{"compound": "orthorhombic AsAuK2", "space_group": "Cmcm, orthorhombic", "method": "r²SCAN, of the electrons alone, at long wavelengths", "birefringence": 0.704}
{"compound": "monoclinic B2F7K", "space_group": "Pc, monoclinic", "method": "r²SCAN, of the electrons alone, at long wavelengths", "birefringence": 0.015, "real part of the refractive index": 1.338}
{"compound": "beta-O8P2Pb3", "method": "r²SCAN, of the electrons alone, at long wavelengths", "birefringence": 0.026, "real part of the refractive index": 2.080, "measured": "O8P2Pb3 (C2/c): refractive index = 1.97"}
{"compound": "monoclinic GaITe", "space_group": "P21/c, monoclinic", "method": "r²SCAN, of the electrons alone, at long wavelengths", "birefringence": 0.461, "real part of the refractive index": 2.533}
{"compound": "orthorhombic AsCa3N", "space_group": "Imma, orthorhombic", "method": "r²SCAN, of the electrons alone", "birefringence": 0.007, "real part of the refractive index": 2.737}
{"compound": "monoclinic B2O3", "space_group": "C2, monoclinic", "method": "r²SCAN, of the electrons alone, at long wavelengths", "birefringence": 0.083, "real part of the refractive index": 1.535, "measured": "B2O3 (amorphous, vitreous): refractive index = 1.463 (287.6 K); B2O3 (hexagonal, P3121): size of the birefringence = 0.033"}
{"compound": "monoclinic Cl4Cs2I2Te", "space_group": "C2/m, monoclinic", "method": "r²SCAN, of the electrons alone, at long wavelengths", "birefringence": 0.343, "real part of the refractive index": 1.971}
{"compound": "rhombohedral Al2BiO6Y", "space_group": "R3, rhombohedral", "method": "HSE06, of the electrons alone, at long wavelengths", "birefringence": 0.023, "real part of the refractive index": 2.150}